{"formula": "CaCsBrCl2", "sg": "P4/mmm, no. 123", "xc": "PET-OMat-S+D3(BJ) (machine-learned potential)", "remark": "doubtful: the cell and its end members may not have kept one structure", "excess enthalpy over a mechanical mixture of Pm-3m CsCaBr3 and Pm-3m CsCaCl3 [meV atom⁻¹]": 2.765}
{"formula": "Ca2Cs2Br5Cl", "sg": "I4/mmm, no. 139", "xc": "PET-OMat-S+D3(BJ) (machine-learned potential)", "remark": "doubtful: the cell and its end members may not have kept one structure", "excess enthalpy over a mechanical mixture of Pm-3m CsCaBr3 and Pm-3m CsCaCl3 [meV atom⁻¹]": 1.246}